Calculated properties

According to DFT-HSE06, an Al-on-Si substitution next to F in an interstitial position in quartz (silica) (space group P3_221) (remark: Al_Si–F_i can rearrange into a lower defect; F_i(+1) can rearrange into a lower defect; F_i can rearrange into a lower defect) has a binding energy Eb (energy cost of separating the pair) for Al_Si× + F_i• -> (Al_Si-F_i)• of 0.76 eV.

At the DFT-r2SCAN level, a La-on-Hf substitution next to Li in an interstitial position in monoclinic hafnia shows a binding energy Eb (energy cost of separating the pair) for La_Hf× + Li_i• -> (La_Hf-Li_i)• of 0.23 eV and a binding energy Eb (energy cost of separating the pair) for La_Hf′ + Li_i• -> (La_Hf-Li_i)× of 0.35 eV.

At the PBE0 level, a N-on-O substitution next to a N-on-O substitution in A-lanthana (remark: the host may rearrange around N_O(+2); a level of N_O–N_O may be missing) shows a binding energy Eb (energy cost of separating the pair) for N_O× + N_O•• -> (N_O-N_O)•• of 3.44 eV.

At the PBE0 level, La on Zr's site next to Si on Zr's site in monoclinic ZrO2 (space group P21/c) (remark: the host may rearrange around La_Zr–Si_Zr(+2); the host may rearrange around La_Zr(+1)) shows a binding energy Eb (energy cost of separating the pair) for La_Zr• + Si_Zr• -> (La_Zr-Si_Zr)•• of 0.84 eV.

At the DFT-HSE06 level, a Cl-on-S substitution next to a Re-on-W substitution in tungstenite (tungsten disulfide) (space group P6_3/mmc) (remark: the donor level of Re_W is probably too deep) shows a binding energy Eb (energy cost of separating the pair) for Cl_S• + Re_W× -> (Cl_S-Re_W)• of 0.40 eV and a binding energy Eb (energy cost of separating the pair) for Cl_S× + Re_W× -> (Cl_S-Re_W)× of 1.01 eV.

According to DFT-HSE06, a Ga-on-Hf substitution next to an Y-on-Zr substitution in HZO (space group Pc) (compositionally ordered alloy) (remark: Ga_Hf–Y_Zr(-4) can rearrange into a lower defect; some electrons of Ga_Hf–Y_Zr(-4) may be the host's own; the host may rearrange around Ga_Hf–Y_Zr(-4); some electrons of Ga_Hf(-3) may be the host's own; the host may rearrange around Ga_Hf(-3)) has a binding energy Eb (energy cost of separating the pair) for Ga_Hf′′′ + Y_Zr′ -> (Ga_Hf-Y_Zr)′′′′ of -0.39 eV.

At the DFT-HSE06 level, a B-on-Ge substitution next to a Si vacancy defect in zinc-blende SiGe (compositionally ordered alloy) shows a binding energy Eb (energy cost of separating the pair) for B_Ge′ + Vac_Si• + h⁺ -> (B_Ge-Vac_Si)• of 0.45 eV, a binding energy Eb (energy cost of separating the pair) for B_Ge′ + Vac_Si• -> (B_Ge-Vac_Si)× of 0.31 eV, a binding energy Eb (energy cost of separating the pair) for B_Ge′ + Vac_Si× -> (B_Ge-Vac_Si)′ of 0.02 eV and a binding energy Eb (energy cost of separating the pair) for B_Ge′ + Vac_Si′ -> (B_Ge-Vac_Si)′′ of -0.48 eV.

According to DFT-r2SCAN, N on P's site next to a vacancy of P in zinc-blende GaP (space group F-43m) (remark: N_P–v_P(-3) can rearrange into a lower defect; N_P–v_P can rearrange into a lower defect; v_P(-3) can rearrange into a lower defect; v_P can rearrange into a lower defect; a lower state of v_P(-3) may be missing) has a binding energy Eb (energy cost of separating the pair) for N_P× + Vac_P′′′ -> (N_P-Vac_P)′′′ of 0.38 eV.

At the DFT-HSE06 level, Ca on Ga's site next to Ge on Ga's site in beta-Ga2O3 (space group C2/m) shows a binding energy Eb (energy cost of separating the pair) for Ca_Ga× + Ge_Ga• -> (Ca_Ga-Ge_Ga)• of 0.23 eV and a binding energy Eb (energy cost of separating the pair) for Ca_Ga′ + Ge_Ga• -> (Ca_Ga-Ge_Ga)× of 0.50 eV.

At the DFT-r2SCAN level, an Al-on-Zn substitution next to an Al-on-Zn substitution in wurtzite zinc oxide shows a binding energy Eb (energy cost of separating the pair) for Al_Zn• + Al_Zn• -> (Al_Zn-Al_Zn)•• of -0.58 eV.

According to DFT-r2SCAN, N on O's site next to Zn on In's site in bixbyite In2O3 (space group Ia-3) has a binding energy Eb (energy cost of separating the pair) for N_O•••• + Zn_In× -> (N_O-Zn_In)•••• of 2.29 eV, a binding energy Eb (energy cost of separating the pair) for N_O•••• + Zn_In′ -> (N_O-Zn_In)••• of 2.68 eV, a binding energy Eb (energy cost of separating the pair) for N_O••• + Zn_In′ -> (N_O-Zn_In)•• of 2.53 eV, a binding energy Eb (energy cost of separating the pair) for N_O•• + Zn_In′ -> (N_O-Zn_In)• of 1.78 eV and a binding energy Eb (energy cost of separating the pair) for N_O× + Zn_In′ -> (N_O-Zn_In)′ of 0.27 eV.

At the DFT-HSE06 level, a F-on-O substitution next to a Sb-on-Ge substitution in rutile germania shows a binding energy Eb (energy cost of separating the pair) for F_O• + Sb_Ge• -> (F_O-Sb_Ge)•• of -0.77 eV and a binding energy Eb (energy cost of separating the pair) for F_O• + Sb_Ge• + 2 e⁻ -> (F_O-Sb_Ge)× of 0.07 eV.

At the DFT-HSE06 level, substitutional Au next to C in an interstitial position in diamond cubic silicon (space group Fd-3m) (remark: Au_Si–C_i(+1) can rearrange into a lower defect; Au_Si–C_i can rearrange into a lower defect) shows a binding energy Eb (energy cost of separating the pair) for Fermi level at the valence band maximum of 1.11 eV.

According to DFT-HSE06, a C-on-B substitution next to antisite N on the B sublattice in h-boron nitride (space group P6_3/mmc) has a binding energy Eb (energy cost of separating the pair) for Fermi level in the middle of the gap of -0.21 eV and a binding energy Eb (energy cost of separating the pair) for neutral pair from neutral constituents of 0.60 eV.

At the DFT-HSE06 level, a C-on-N substitution next to an Al vacancy defect in 2H-aluminum nitride (remark: C_N–v_Al(-4) may not be converged; C_N–v_Al can rearrange into a lower defect; v_Al can rearrange into a lower defect) shows a binding energy Eb (energy cost of separating the pair) for C_N′ + Vac_Al′′′ -> (C_N-Vac_Al)′′′′ of -1.99 eV.

According to PBE0, N on O's site next to Si on Ga's site in InGaZnO4 (space group P2/m) (an ordered alloy) (remark: the host may rearrange around N_O(+2)) has a binding energy Eb (energy cost of separating the pair) for N_O•• + Si_Ga• -> (N_O-Si_Ga)••• of -0.36 eV.

According to PBE0, a P-on-Si substitution next to O in an interstitial position in β-silicon nitride (remark: the host may rearrange around P_Si–O_i(-3); the host may rearrange around O_i(-2)) has a binding energy Eb (energy cost of separating the pair) for P_Si′ + O_i′′ -> (P_Si-O_i)′′′ of 0.15 eV.

At the DFT-HSE06 level, an Al-on-Zn substitution next to a Cl-on-S substitution in zinc-blende ZnS (space group F-43m) (remark: the host may rearrange around Al_Zn–Cl_S(0)) shows a binding energy Eb (energy cost of separating the pair) for Al_Zn• + Cl_S• + 2 e⁻ -> (Al_Zn-Cl_S)× of 0.69 eV.

According to DFT-HSE06, a Mo-on-W substitution next to a P-on-Se substitution in 2H-tungsten diselenide (space group P6_3/mmc) has a binding energy Eb (energy cost of separating the pair) for Fermi level at the valence band maximum of -0.01 eV, a binding energy Eb (energy cost of separating the pair) for Fermi level in the middle of the gap of 0.00 eV, a binding energy Eb (energy cost of separating the pair) for Fermi level at the conduction band minimum of 0.00 eV and a binding energy Eb (energy cost of separating the pair) for neutral pair from neutral constituents of -0.01 eV.

At the DFT-HSE06 level, Li on Ga's site next to Mg on Ga's site in wurtzite GaN (space group P63mc) (remark: the host may rearrange around Li_Ga–Mg_Ga(0)) shows a binding energy Eb (energy cost of separating the pair) for Li_Ga× + Mg_Ga× -> (Li_Ga-Mg_Ga)× of 0.86 eV.

According to DFT-r2SCAN, a F-on-O substitution next to a Zn-on-Sn substitution in rutile tin dioxide has a binding energy Eb (energy cost of separating the pair) for F_O• + Zn_Sn′ -> (F_O-Zn_Sn)× of 1.05 eV and a binding energy Eb (energy cost of separating the pair) for F_O• + Zn_Sn′′ -> (F_O-Zn_Sn)′ of 1.46 eV.

According to DFT-r2SCAN, an Y vacancy defect next to H in an interstitial position in bixbyite yttria has a binding energy Eb (energy cost of separating the pair) for Vac_Y′′′ + H_i• -> (Vac_Y-H_i)′′ of 2.00 eV and a binding energy Eb (energy cost of separating the pair) for Vac_Y′′′ + H_i′ -> (Vac_Y-H_i)′′′′ of -0.90 eV.

According to DFT-HSE06, a Ge-on-Si substitution next to a Si vacancy defect in 4H-silicon carbide (remark: Ge_Si–v_Si can rearrange into a lower defect; v_Si(-4) may not be converged; v_Si can rearrange into a lower defect) has a binding energy Eb (energy cost of separating the pair) for Fermi level at the conduction band minimum of -0.09 eV.

At the DFT-HSE06 level, an Al-on-Ti substitution next to an O vacancy defect in anatase titanium dioxide shows a binding energy Eb (energy cost of separating the pair) for Al_Ti× + Vac_O•• -> (Al_Ti-Vac_O)•• of 0.27 eV and a binding energy Eb (energy cost of separating the pair) for Al_Ti′ + Vac_O•• -> (Al_Ti-Vac_O)• of 0.44 eV.